Calculated properties

1. HfPdIn (P-62m): PET-OMAD-S (machine-learned potential) lowest ω$_{opt}$(Γ) (< 0 if imaginary) 74.50 1/cm
2. Sc$_{3}$Ir$_{2}$Co (Cmmm): PET-OMat-S (machine-learned potential) lowest ω$_{opt}$(Γ) (< 0 if imaginary) 96.33 1/cm